DFT results

[Cr(NH$_3$)$_4$(H$_2$O)$_2$]3+ (solvent: water), octahedral, S = 3/2; B3LYP-D4/C-PCM with 12 explicit outer waters; mean bond length from Cr to ammonia 2.075 Å; mean bond length from Cr to water 2.026 Å; number of hydrogen bonds donated to the outer waters 13; number of hydrogen bonds accepted from the outer waters 1
[Cr(NH$_3$)$_2$(H$_2$O)$_4$]3+ (solvent: water), octahedral, S = 3/2; B3LYP-D4/C-PCM with 12 explicit outer waters; mean bond length from Cr to ammonia 2.069 Å; mean bond length from Cr to water 2.007 Å; number of hydrogen bonds donated to the outer waters 9; number of hydrogen bonds accepted from the outer waters 1